DFT results

formula; symmetry; system; method; cleaving energy [J/m²]
As1 Cl1 Te1; P6_3mc; 2D form, 1 layer; PET-OMat-S+D3(BJ) (machine-learned potential); 0.37